DFT results

At the HSE12s level, a Mo dopant on a Sc site (Mo_Sc) in NiAs-type scandium monotelluride [P63/mmc] (on 1 of 24 sublattice sites) shows a DOS within ~0.4 eV of E_F of 0.525 states/eV per atom.

According to r2SCAN, Ni2AuSn2Sb2 (10-11) [R-3m] (film 3.7 angstroms in thickness) has an average nearest-neighbour interatomic distance of 2.550 Å, a height difference between the highest and lowest nuclei in the film of 2.067 Å and a shortest interatomic contact of 2.491 Å.

At the r2SCAN level, Ti2AlC (11-20) [R3m] (film 9.1 angstroms in thickness) shows an average nearest-neighbour interatomic distance of 2.216 Å, a height difference between the highest and lowest nuclei in the film of 7.553 Å and a shortest interatomic contact of 1.986 Å.

At the TASK level, Co2Fe (101) [I4/mcm] (film 6.8 angstroms in thickness) shows a magnetization M of 2.25 μB per atom.

According to TM, Bi substituting for Sb (next to 3 Cr and 3 Fe) in CrFe3Sb4 [P-3m1] (1 in 16) has a DOS within ~0.4 eV of E_F of 0.831 states/eV per atom, a spin polarization P close to the Fermi level of -24.32 %, a total spin moment per cell of 35.02 μB and a largest single-site spin moment (m_max) of 3.057 μB.

At the PBEsol level, a neutral Sb vacancy defect (Vac_Sb) in BaNi2SnSb [P4/nmm] (30-atom cell, chemical potentials of the pure elements) shows an E_f of 2.47 eV.

According to r2SCAN, Ca2MoWO8 [P2/c] has a formation energy of -2.83 eV per atom.

According to TM, HfTi4N5 [I4/mmm] has a DOS within ~0.4 eV of E_F of 0.416 states/eV per atom.